DFT results

With DFT (r2SCAN), we obtain for MgHf2Zr (P4mm) an electrons outside the atoms per formula unit of 0.05.
Calculations on IrSn2 on InAlAs2(001) with r2SCAN with HSE06 band edges (remark: this method failed its lab check) yield an electron barrier of 0.79 eV and a hole barrier of 0.57 eV.
Calculations on holes in Cd2SnSiAs4 (I-42m) with HSE06+SOC yield a Seebeck coefficient at 300 K (doping 1e+18 per cm³) of 235 μV/K, a Seebeck coefficient at 300 K (doping 1e+19 per cm³) of 205 μV/K, a Seebeck coefficient at 300 K (doping 1e+20 per cm³) of 120 μV/K and a Seebeck coefficient at 300 K (doping 1e+21 per cm³) of 52 μV/K.
Calculations on a $\mathrm{Fe_{Sc}}$ center in thortveitite-type scandium pyrogermanate with r2SCAN with HSE06 band edges (remark: further charges may be stable; The perfect crystal gains by a distortion that a defect or a carrier set off in another calculation, so it is probably unstable at 0 K, and these numbers are for the undistorted form) yield a transition level below conduction band (-1/-3) of 0.07 eV.
With DFT (r2SCAN), we obtain for ordered Y$_2$In$_{0.5}$Ga$_{0.5}$ (#11) a field gradient Vzz (In) of -7.35 ×10²¹ V/m², a field gradient's asymmetry (In) of 0.57, a quadrupole coupling size (In) of 137 MHz, a highest NQR line (In) of 22.3 MHz, a field gradient Vzz (Ga) of 5.28 ×10²¹ V/m² and a field gradient's asymmetry (Ga) of 0.98.
Calculations on AuAsAt (#2) with r2SCAN+rVV10 yield a field gradient Vzz (Au) of 17.1 ×10²¹ V/m², a field gradient's asymmetry (Au) of 0.68, a quadrupole coupling size (Au) of 226 MHz and a highest NQR line (Au) of 121 MHz.
Calculations on IrZr$_2$Ge$_2$ (#12) with DFT (r2SCAN) yield a field gradient Vzz (Ir) of 13.8 ×10²¹ V/m², a field gradient's asymmetry (Ir) of 0.67, a quadrupole coupling size (Ir) of 272 MHz and a highest NQR line (Ir) of 146 MHz.
With HSE06+SOC, we obtain for NaAsS2 (P21/c) a undoped Seebeck coefficient (best conducting, 900 K) of -967 μV/K and a undoped Seebeck coefficient (second, 900 K) of -715 μV/K.
With r2SCAN+rVV10, we obtain for Cd$_2$CaSb$_2$ (#164) a field gradient Vzz (Sb) of 1.23 ×10²¹ V/m², a field gradient's asymmetry (Sb) of 0.00, a quadrupole coupling size (Sb) of 16.1 MHz and a highest NQR line (Sb) of 4.83 MHz.
With r2SCAN+SOC, we obtain for Pd$_9$NiTa$_2$ (#123) a magnetic anisotropy constant of -0.33 MJ/m³ and a magnetic anisotropy energy of -0.36 meV per magnetic atom.
Calculations on Al$_4$Pt$_2$La$_3$ (#12) with DFT (r2SCAN) yield a field gradient Vzz (Pt) of -15.7 ×10²¹ V/m² and a field gradient's asymmetry (Pt) of 0.69.
Calculations on CoRh4Ga3 (Pmmm) with DFT (r2SCAN) yield a mean Bader basin volume (Co) of 10.5 Å³, a mean Bader basin volume (Rh) of 16.1 Å³ and a mean Bader basin volume (Ga) of 10.7 Å³.
Calculations on p-type transport in Ag$_2$CaO$_4$ (#88) with HSE06+SOC yield a Seebeck coefficient at 600 K (doping 1e+18 per cm³) of 841 μV/K, a Seebeck coefficient at 600 K (doping 1e+19 per cm³) of 642 μV/K, a Seebeck coefficient at 600 K (doping 1e+20 per cm³) of 444 μV/K and a Seebeck coefficient at 600 K (doping 1e+21 per cm³) of 247 μV/K.
Calculations on Bi$_2$NdO$_4$Br (#123) with DFT (r2SCAN) yield a hole polaron mass of 2.2 m_e.
Calculations on the Mössbauer hyperfine parameters of 197Au in AuHgNaS$_2$ (#49) with r2SCAN+rVV10 yield a quadrupole splitting (Au) of -6.50 mm/s, a field gradient Vzz (Au) of -61.3 ×10²¹ V/m² and a field gradient's asymmetry (Au) of 0.06.
With r2SCAN with HSE06 band edges, we obtain for interstitial O in Ca5ZnO6 (C2/m) (in the growth that favours it most) a formation energy with Fermi level at valence band top (charge +1) of 0.74 eV.
With r2SCAN+rVV10, we obtain for Sn5Te6 (R-3m) a colour CIELAB (b*) of 5.
Calculations on AuAgCuPt (#99) with DFT (r2SCAN) yield a field gradient Vzz (Au) of 6.81 ×10²¹ V/m², a field gradient's asymmetry (Au) of 0.00, a quadrupole coupling size (Au) of 90.1 MHz and a highest NQR line (Au) of 45.1 MHz.
With hybrid DFT (HSE06), we obtain for the $\mathrm{V_{O}}$–$\mathrm{Hf_{Al}}$ pair in theta-alumina a net spin moment (charge +1) of 0 μB, a net spin moment (charge 0) of 1 μB and a net spin moment (charge -1) of 0 μB.
With r2SCAN+SOC, we obtain for Fe$_{10}$YSi$_2$ (#71) a magnetic anisotropy constant of 0.025 MJ/m³ and a magnetic anisotropy energy of 0.0027 meV per magnetic atom.
Calculations on PtIrNiHf (#47) with DFT (r2SCAN) yield a field gradient Vzz (Pt) of 14.7 ×10²¹ V/m² and a field gradient's asymmetry (Pt) of 0.04.
With DFT (r2SCAN), we obtain for GdSO$_4$Cl (#14) (300 K) a lattice thermal diffusivity of 0.61 mm²/s and a heat capacity weighted anharmonic linewidth percent of frequency of 3.4.
With r2SCAN+SOC, we obtain for RhFe$_6$V (#123) an orbital moments (spins along c, Rh) of 0.060 μB and an orbital moments (spins along a, Rh) of 0.060 μB.
Calculations on AgTeO$_4$ (#15) with r2SCAN shifted to the HSE06 gap yield a direct absorption at 589 nm of 57 per μm.
With DFT (r2SCAN), we obtain for TaSr$_5$N$_4$F$_2$ (#38) a nearest neighbours (Ta–N) of 1.96 Å, a nearest neighbours (Sr–N) of 2.44 Å and a nearest neighbours (Sr–F) of 2.53 Å.
With r2SCAN+SOC, we obtain for AgYBaS$_3$ (#63) a undoped conductivity over relaxation time (a, 900 K) of 3.7e-05 ×10¹⁸ per Ω m s, a undoped conductivity over relaxation time (b, 900 K) of 1.7e-05 ×10¹⁸ per Ω m s and a undoped conductivity over relaxation time (c, 900 K) of 1.8e-05 ×10¹⁸ per Ω m s.
Calculations on TaFe2Ni (P4/mmm) with r2SCAN+SOC yield an orbital moments (spins along c, Ta) of -0.027 μB, an orbital moments (spins along c, Fe) of 0.050 μB and an orbital moments (spins along c, Ni) of 0.026 μB.
With DFT (r2SCAN), we obtain for low-cristobalite aluminum phosphate (#20) a largest Pockels coefficient of 0.30 pm/V, a largest n3r of 0.96 pm/V and a largest n3r over the permittivity along the field of 0.25 pm/V.
Calculations on Cu$_3$AsO$_6$ (#15) with hybrid DFT (HSE06) yield a calculated least direct gap of 1.45 eV.
With r2SCAN+rVV10, we obtain for PuNCl (#166) a quadrupole coupling size (Cl) of 4.92 MHz and a highest NQR line (Cl) of 2.48 MHz.
Calculations on a $\mathrm{La_{Ba}}$ center in Ba$_3$V$_2$O$_{18}$P$_4$ (#2) (chemical potentials from equilibrium with the compound's decomposition products, position 2i, (x, y, z) = (0.42, 0.79, 0.41)) with r2SCAN with HSE06 band edges (remark: further charges may be stable) yield a formation energy with Fermi level in mid gap of 0.37 eV.
With r2SCAN+rVV10 with HSE06 band edges, we obtain for Pmc21 AlInN2(110) [wurtzite (10-10)] on I4/mmm Bi2O2Te(112) a conduction offset (film less substrate) of 1.05 eV.